{"formula": "Mo2WB6", "sg": "R-3m", "xc": "RPA@r2SCAN", "remark": "doubtful: the cell and its end members may not have kept one structure", "energy relative to the composition-weighted average of MoB2 and WB2 in their P6/mmm forms [meV/atom]": -6.295}